Calculated properties

tetragonal BaCaGe2H4O8 (I-4) by PBEsol+D3(BJ) (remark: doubtful: it includes the strain energy of another functional's geometry) => enthalpy of mixing ΔH_mix from the I-42d end members BaH2GeO4 and CaH2GeO4 26.00 meV atom⁻¹
GaAl3N4 (Pmc21), neutral N vacancy (site 1 of 4), 32-atom cell, from the pure elements by GGA-PBE => E_f 5.03 eV